{"formula": "MgCo6AsP3", "sg": "P-6m2, no. 187", "case": "Ir substitutional on Co (Ir_Co) (4-fold site), 1 in 18", "xc": "DFT-PBEsol", "density of states within about 0.4 eV of the Fermi level [states/eV per atom]": 0.606}
{"formula": "LaZrPd2Sb2", "sg": "P-3m1, no. 164", "xc": "DFT-PBEsol", "density of states within about 0.2 eV of the Fermi level [states/eV per atom]": 0.546, "shear modulus (Hill average) [GPa]": 39.79, "Young's modulus (Hill average) [GPa]": 105.8, "elastic constant C11 [GPa]": 197.3, "elastic constant C12 [GPa]": 86.24, "elastic constant C13 [GPa]": 69.97}
{"formula": "Y5Ir2Pb", "sg": "Fmmm", "xc": "DFT-r2SCAN", "density of states within about 0.4 eV of the Fermi level [states/eV per atom]": 0.883}
{"formula": "VSi2O6", "sg": "C2/c", "case": "(001) surface, 10.0 Å film", "xc": "DFT-HSE06", "remark": "doubtful: it includes the strain energy of another functional's geometry", "surface energy [J/m²]": 1.56}
{"formula": "Ti3WSi8", "sg": "C222, no. 21", "case": "neutral Si vacancy (V_Si) (next to 9 Si, 4 Ti and 1 W), 24-atom cell", "xc": "DFT-r2SCAN", "mean outward shift of the defect site's first shell of neighbours [Å]": -0.036, "largest shift of a host atom [Å]": 0.160}
{"formula": "YSc3Ge8", "sg": "C222, no. 21", "xc": "MACE-MPA-0 (machine-learned potential)", "highest zone-centre vibration of the computed cell [cm⁻¹]": 231.6}
{"formula": "Ga4C3", "sg": "C2/m, no. 12", "xc": "DFT-r2SCAN", "remark": "doubtful: two programs disagree under PBEsol", "volume [Å³ per atom]": 12.4}
{"formula": "Na3Ba3As2Bi", "case": "(10-10) thin film, about 7 Å thick (on the ordered crystal's own axes), with Sr for the outermost Ba", "xc": "DFT (LDA)", "ionization potential [eV]": 2.87}
{"formula": "RbK5As2", "sg": "P3m1", "xc": "DFT-PBEsol", "remark": "without LO-TO splitting", "highest zone-center phonon frequency [cm⁻¹]": 137}
{"formula": "Ba3In2As2P2", "sg": "Cm, no. 8", "xc": "SevenNet-0 (machine-learned potential)", "volume [Å³ per atom]": 31.5}
{"formula": "LiYCu2P2", "sg": "P-3m1", "xc": "optB88-vdW", "density of states within about 0.2 eV of the Fermi level [states/eV per atom]": 0.074}
{"formula": "In2GaAs3", "sg": "Cmc21", "case": "(100) surface, 8.2 Å film", "xc": "DFT-r2SCAN", "electron affinity [eV]": 3.80}
{"formula": "Ni2SeTe2(010) slab", "sg": "P-1, no. 2", "case": "10.6 Å film", "xc": "DFT-r2SCAN", "surface energy [J/m²]": 0.61}
{"formula": "K2AgVSe4", "sg": "Fddd", "case": "(100) surface, 5.9 Å film", "xc": "DFT-PBEsol", "electron affinity [eV]": 3.79}
{"formula": "RhNi3Si2", "sg": "Pmc21", "xc": "DFT (LDA)", "remark": "doubtful: it includes the strain energy of another functional's geometry", "formation energy [eV per atom]": -0.70}
{"formula": "Ti7Cr6", "sg": "R-3m", "case": "(10-11) surface, 4.1 Å film", "xc": "PET-OMat-S (machine-learned potential)", "surface energy [J/m²]": 2.17}